DFT results

The band of the Si-O stretch of OH bonded to Si (mixed with the bend of OH bonded to Si; the lower in wavenumber of 2 such; one mode per cell) at the reacting site after the step O-HfCl3* + H2O → O-HfCl2(OH)* + HCl (earlier: HfCl4 binds at O-H and loses Cl as HCl) on α-cristobalite SiO2(101) with 4.9 single silanols per nm² (1.6 nm² cell) was studied in r2SCAN+rVV10 (remark: the product may have lower forms), where its mean length of the stretching bonds equals 1.614 Å, its Cartesian force constant between the bond's two atoms (along the bond) equals 28.0 eV/Å² and its share of the named motion in the band equals 41 %.